1. tetragonal Sr2Ag4In3Al [#115], neutral silver-on-indium antisite defect (4-fold site), 30-site supercell, all Δμ = 0 relative to the elemental phases: optB88-vdW (remark: doubtful: it includes the strain energy of another functional's geometry) defect formation enthalpy ΔHf 0.29 eV
2. hexagonal Ti3Ni3Ge2Si [#189], (10-10) slab, thickness t = 5.3 Å: DFT-PBEsol vacuum work function 3.79 eV
3. LiNbO3-type ZnSnO3, substitutional beryllium impurity at the zinc site, 1/8 substitution: DFT-PBEsol substitution energy -1.62 eV
4. CdHgTe2 [Pnma], (001) surface, 18.0 Å film: DFT-r2SCAN EA 3.92 eV
5. tetragonal SrRuRhP2 [#119], (100) slab, thickness t = 7.9 Å: DFT (LDA) vacuum work function 4.10 eV
6. SrMg6La5, film with its surfaces parallel to the (001) planes, ~8 Å thick ({110} of the parent cubic lattice), outermost La replaced by Nd: DFT-PBEsol vacuum work function 3.16 eV
7. Sr3Ca2Al5Sn [P-6m2], neutral Ca vacancy, 33-atom cell, from the pure elements: DFT-HSE06 (remark: doubtful: it includes the strain energy of another functional's geometry) defect formation enthalpy ΔHf 1.31 eV
8. Lu2TaNbO8 [P2]: DFT-HSE06 theoretical max. energy gap near EF 5.313 eV, theoretical electronic gap between occupied and empty levels 5.313 eV
9. tetragonal RhPt4Al5 [#83], neutral vacant aluminum site (8-fold site), 30-site supercell, all Δμ = 0 relative to the elemental phases: PET-OMAD-S (machine-learned potential) (remark: doubtful: it relaxed to a cell whose proportions differ from the given one's by over 8%) defect formation enthalpy ΔHf 1.09 eV
10. Al4Zr3O12 [R-3]: DFT-HSE06 density 4.802 g/cc, average nearest-neighbor distance 1.897 Å, unit-cell edge length a 5.021 Å, unit-cell edge length c 27.26 Å, Zr–neighbour distance averaged over the 6 closest atoms 2.100 Å
11. tetragonal TiS2 [#141], substitutional rhenium impurity at the titanium site, 1/8 substitution: DFT-r2SCAN unit-cell edge length a 6.915 Å, unit-cell edge length c 9.793 Å, mean distance between the dopant and its 6 nearest neighbours 2.411 Å, relative variation of the volume per atom -0.811 %
12. cubic Y4Ir7Ge6 [#229], neutral germanium-on-iridium antisite defect (4-fold site), 34-site supercell, all Δμ = 0 relative to the elemental phases: DFT-HSE06 (remark: doubtful: it includes the strain energy of another functional's geometry) defect formation enthalpy ΔHf 0.91 eV
13. HfPd2Cu, film with its surfaces parallel to the (100) planes, film thickness ca. 8 Å, Miller indices {110} in the underlying tetragonal lattice, Au substitution at the outermost Cu positions: DFT-PBEsol DOS within ~0.2 eV of EF 0.767 states/eV per atom
14. monoclinic Y3Cu7Zn2 [#12]: DFT-HSE06 DOS within ~0.4 eV of EF 0.456 states/eV per atom
15. tetragonal MgZrGa2 [#123], neutral vacant gallium site, 32-atom supercell: DFT (LDA) DOS within ~0.4 eV of EF 0.329 states/eV per atom
16. monoclinic CoCu5Al4 [#12]: DFT-r2SCAN atomic volume 13.4 A^3/atom